DFT results

optB88-vdW//rev-vdW-DF2 gives Sc(N(CH3)2)2 adsorbed on Sc/Si-terminated ScSi(010) (axes c < a < b) (remark: the same calculation in rev-vdW-DF2 missed its lab check) a formation energy referenced to solid Sc and gas-phase CH4, NH3 and H2 of 0.73 eV.